WHf₂Se₃Te₃ in Cm, at 4 GPa
functional: HSE06
theoretical band-gap energy: 0.00 eV